1. Ca$_2$Pt$_3$Al$_4$Ge [#115]: DFT-r2SCAN calculated band gap with spin-orbit coupling 0.00 eV
2. CsYIn$_2$I$_6$ [#146]: r2SCAN+rVV10 energy above hull 72 meV/atom, cohesive energy 3.07 eV/atom, density 4.25 g/cm³, formation energy with spin-orbit coupling -1.144 eV/atom
3. Y$_4$GeP$_3$ [#221]: DFT-r2SCAN states at the Fermi level per eV per atom of its element (Y 4d) 0.20, states at the Fermi level per eV per atom of its element (Ge 4s) 0.006, states at the Fermi level per eV per atom of its element (Ge 4p) 0.87, states at the Fermi level per eV per atom of its element (P 3p) 0.15
4. ordered Ba$_{0.2}$Sr$_{0.8}$ [#166]: DFT-r2SCAN density 2.74 g/cm³
5. Pd$_6$Al$_2$B [#225]: DFT-r2SCAN electrons per atom (filled shells, Pd 4d) 9.3, band centre from the Fermi level (filled shells, Pd 4d) -3.80 eV, electrons per atom (filled shells, Al 3p) 1.9, band centre from the Fermi level (filled shells, Al 3p) -4.21 eV, electrons per atom (filled shells, B 2p) 2.2, band centre from the Fermi level (filled shells, B 2p) -5.98 eV
6. Ta2Nb3O12 [Pbcn]: DFT-r2SCAN net spin moment (with spin-orbit coupling) 0.65 μB per formula unit
7. Y$_3$Pd$_2$Zn$_7$ [#166]: DFT-r2SCAN elastic constant (C11) 141 GPa, elastic constant (C12) 65.7 GPa, elastic constant (C13) 62.7 GPa, elastic constant (C33) 153 GPa, elastic constant (C44) 29.5 GPa, elastic constant (C14) -1.6 GPa
8. CaMg$_2$Au$_6$ [#71]: DFT-r2SCAN absorption of a small sphere in water (400 to 700 nm) 28 μm²/μm³, absorption of a small sphere in water (700 to 1350 nm) 4.0 μm²/μm³
9. AcCuIrO$_5$ [#2]: r2SCAN+U magnetic moment 0.0 μB per atom
10. Ba$_4$Bi$_2$N [#139]: r2SCAN+rVV10 nearest neighbours (Ba–N) 2.65 Å, nearest neighbours (Ba–Bi) 3.59 Å
11. AgV$_2$O$_6$H [#15]: DFT-r2SCAN electron effective mass 4.70 electron masses
12. Sc(OH)Br2·5H2O [P-1]: r2SCAN+rVV10 mean Bader basin volume (Sc) 8.4 Å³, mean Bader basin volume (O) 17.5 Å³, mean Bader basin volume (H) 2.2 Å³, mean Bader basin volume (Br) 39.8 Å³